Simulation summary

r2SCAN+rVV10 gives the etch step (*NH)Si(CH3)3 + HCl(g) → *NH2 + SiCl(CH3)3(g) (HCl breaking the last Si-N back bond) on α-cristobalite SiO2(101) with 4.9 single silanols per nm² (1.63 nm² cell) a ΔZPE of reaction (isolated reactants to isolated products) of 0.12 eV.